First-principles data

We ran r2SCAN meta-GGA on missing O atom with S added, near the boundary of amorphous SiO<sub>2</sub> on amorphous InGaZnO<sub>4</sub> (model 2) (at a depth of 1.7 Å in amorphous SiO<sub>2</sub> from interface 1) (remark: one site in one model; not checked against measurements) and found that its detachment energy of sulfur as a free atom, with the charge state staying at 0 is 5.49 eV and its binding energy with respect to atomic S (positive = exothermic binding) at E<sub>F</sub> = E<sub>C</sub> of amorphous InGaZnO<sub>4</sub> is 5.49 eV. When a Si dangling bond (backed by two Ge and one O) with added S near the interface of HfO2/SiO2 on Si0.75Ge0.25(001) strained to Si (0.4 Å into the Si0.75Ge0.25 from interface 4, the lower (001) face of Si0.75Ge0.25 against SiO2) is calculated with r2SCAN meta-GGA (remark: one site in one model; the site was built around H, so may be tight; a lower structure may be missing; not checked against measurements), the detachment energy of sulfur as a free atom, with the charge state staying at -1 is 4.93 eV, the binding energy (BE) relative to gas-phase atomic S (E<sub>F</sub> − E<sub>VBM</sub> = 0 in Si<sub>0.75</sub>Ge<sub>0.25</sub>, positive means bound) is 4.45 eV, the sulfur binding energy referenced to the isolated atom (Fermi energy at the center of the Si<sub>0.75</sub>Ge<sub>0.25</sub> bandgap, positive if favorable) is 4.74 eV and the energy cost of removing the bound S as a free atom with E<sub>F</sub> at the conduction band edge of Si<sub>0.75</sub>Ge<sub>0.25</sub> is 4.93 eV. We ran r2SCAN meta-GGA on a normal near-interface Si-Si bond with S introduced at the site in model 3 of the SiO<sub>2</sub>/Si(001) stack (at a depth of 1.6 Å in the Si from interface 1) (remark: one site in one model; not checked against measurements) and found that its detachment energy of sulfur as a free atom, with the charge state staying at 0 is 3.57 eV, its binding energy referenced to a single S atom in vacuum (p-type limit with E<sub>F</sub> at the Si VBM, positive for exothermic binding) is 3.57 eV, its E<sub>b</sub> vs. free S atom (E<sub>F</sub> at Si midgap, positive if bound) is 3.57 eV and its binding energy E<sub>b</sub> with respect to a free S atom (E<sub>F</sub> at the Si CBM, E<sub>b</sub> > 0 if bound) is 3.57 eV. We ran r2SCAN meta-GGA on an O vacancy with added S near the interface of amorphous HfO2 on amorphous In2O3 (0.6 Å into the amorphous In2O3 from interface 1) (remark: one site in one model; a lower structure may be missing; the passivant doesn't stay bonded at the defect; not checked against measurements) and found that its E<sub>bind</sub> of S (isolated-atom reference, positive = stable against loss of the atom), E<sub>F</sub> at the amorphous In<sub>2</sub>O<sub>3</sub> VBM is 4.27 eV and its binding energy of S relative to a free S atom (positive if bound), Fermi level at midgap of amorphous In<sub>2</sub>O<sub>3</sub> is 3.14 eV. We ran HISS on O vacancy with added S near the amorphous Al<sub>2</sub>O<sub>3</sub>/amorphous InGaZn<sub>4</sub>O<sub>7</sub> interface (at a depth of 0.1 Å in amorphous Al<sub>2</sub>O<sub>3</sub> from interface 1) (remark: one site in one model; not checked against measurements) and found that its detachment energy of sulfur as a free atom, with the charge state staying at +1 is 3.45 eV. When O vacancy with added S near the amorphous Al<sub>2</sub>O<sub>3</sub>/amorphous InGaZnO<sub>4</sub> interface (at a depth of 6.4 Å in amorphous InGaZnO<sub>4</sub> from interface 1) is calculated with r2SCAN meta-GGA (remark: one site in one model; the defect moves or rebonds away from this site; a lower structure may be missing; not checked against measurements), the binding energy with respect to atomic S (positive = exothermic binding) at E<sub>F</sub> = E<sub>C</sub> of amorphous InGaZnO<sub>4</sub> is 2.25 eV. We ran HSE06 hybrid DFT on O vacancy with added S near the amorphous HfO<sub>2</sub>/amorphous InGaZn<sub>4</sub>O<sub>7</sub> interface (at a depth of 0.2 Å in amorphous HfO<sub>2</sub> from interface 1) (remark: one site in one model; includes a wider rearrangement of the stack; not checked against measurements) and found that its detachment energy of sulfur as a free atom, with the charge state staying at +1 is 3.15 eV. When an O vacancy with added S near the interface of amorphous Al2O3 on amorphous In3GaZn2O8 (0.4 Å into the amorphous In3GaZn2O8 from interface 1) is calculated with HISS (remark: one site in one model; not checked against measurements), the detachment energy of sulfur as a free atom, with the charge state staying at +1 is 3.25 eV and the detachment energy of sulfur as a free atom, with the charge state staying at 0 is 4.26 eV.